equiatomic cobalt-iron [No. 221] (under (110)[001] shear, all other stress components relaxed) was studied in r2SCAN (remark: the same calculation in PBEsol missed its lab check; in PBEsol an instability sets in before the peak), where its ideal shear strength (first maximum of the true stress) equals 21.5 GPa. An ordered alloy formed by replacing 1 out of every 8 In atoms with B in indium(III) phosphide [No. 216] (In7BP8 (F-43m), uncharged cell, pure shear stress on (111) along [11-2], other stresses zero) was studied in r2SCAN (remark: not checked against measurements; earlier instabilities weren't tested; the crystal gives way abruptly), where its ideal shear strength (first maximum of the true stress) equals 4.39 GPa and its engineering shear strain at peak shear stress equals 29.8 %. ruthenium oxide [No. 136] (rutile-type structure, shear on (010) along [001], other stresses relaxed) was studied in PBEsol (remark: the same calculation in r2SCAN missed its lab check; in r2SCAN an instability sets in before the peak; the crystal gives way abruptly), where its ideal shear strength (first maximum of the true stress) equals 28.0 GPa. Within PBEsol, MgAl2O4 [Fd-3m] (spinel structure, in shear on (111) along [1-10], other stresses relaxed) (remark: the same calculation in r2SCAN missed its lab check; in r2SCAN an instability sets in before the peak) is found to have an ideal shear strength (first maximum of the true stress) of 17.7 GPa. Within HSE06 on r2SCAN geometries, an ordered alloy formed by replacing 1 out of every 16 Ge atoms with Ga in germanium [No. 227] (Ge15Ga (F-43m), uncharged cell, pure shear stress on (111) along [11-2], other stresses zero) (remark: not checked against measurements; a rough estimate, from a coarse k-mesh; earlier instabilities weren't tested) is found to have an ideal shear strength (estimated at the r2SCAN peak strain) of 6.16 GPa.